| formula | space group | case | theory | theoretical energy gap [eV] |
|---|---|---|---|---|
| MgCd₂Te₃(010) | Imm2 | 13.7 Å film | HSE06@PBE | 2.35 |